Calculated properties

At the DFT (r2SCAN) level, an O atom (bonded to 2 Ga and 1 Zn; 3.87 Å from the defect) at an O vacancy (charge +2; the missing O was bonded to 1 Ga and 3 Zn; nearest metals Ga at 2.3 Å, Zn at 2.6 Å, Zn at 3.1 Å, Zn at 3.5 Å and Ga at 3.6 Å) in low-density non-crystalline InGaZnO4 (mass density 5.53 g/cm³) (remark: not checked against measurements; a learned potential made the glass; without the cell's charged background, about 0.2 eV higher per unit of positive charge; with the core hole its sign may differ) shows an initial-state O 1s binding-energy shift (relative to its element's mean in the defect-free film) of 0.12 eV and an initial-state O 1s binding-energy shift (relative to the same atom without the defect) of -0.19 eV.
At the HSE06 ΔSCF on r2SCAN+rVV10 geometries level, a C atom (in C3H7Cl2Si; bonded to 3 H and C) of reacted Si(nPr)Cl3 (split into C3H7Cl2Si (on O) and Cl (on Si)) on dehydrated amorphous SiO2 surface exposing strained silicon atoms and bearing 1.4 free OH groups per square nanometer (coverage 0.69 per nm²) (remark: its lab check passed, but had no case like this; one small patch, and a learned potential made the glass; the surface is metastable, as it has a lower form; other products may be lower) shows a core-level C 1s binding energy (from the vacuum level of the adsorbate-free surface, calibrated to one measured line) of 290.46 eV.